TmNi2B2C in I4/mmm, no. 139 | MS2 (remark: 4f moments left out) | magnetic moment 0.00 μ_B/atom